First-principles data

MoPt [P4/mmm], (101) surface, 9.0 Å film / DFT-LDA / electron work function 5.3 eV